Relaxed structures from a DFT study of the gas-phase ligand exchange RhH2Cl + SiH4 → RhH3 + SiH3Cl

They can include metastable forms and fragments. Learned potentials proposed many of the starting structures.

The products' complex (1 Cl, 6 H, 1 Rh and 1 Si atoms, singlet), relaxed in ωB97X-D3(BJ):
9
pbc="F F F"
Rh 0.537 0.856 -0.363
Cl -2.281 -1.833 -0.97
H 0.72 2.292 0.177
H 2.028 1.113 -0.671
Si -0.781 -0.93 0.088
H -1.224 0.575 0.259
H -0.637 -1.676 1.348
H 1.15 0.571 0.982
H 0.488 -0.968 -0.85

The reactants' complex (1 Cl, 6 H, 1 Rh and 1 Si atoms, singlet), relaxed in ωB97X-D3(BJ):
9
pbc="F F F"
Rh -0.171 -1.114 0.119
Cl -0.66 -3.072 -0.855
H -1.233 -1.136 1.175
H -1.263 -0.326 -0.536
Si 0.63 1.103 -0.103
H 1.644 1.754 0.766
H 1.315 0.642 -1.348
H -0.441 2.084 -0.385
H 0.179 0.066 1.168
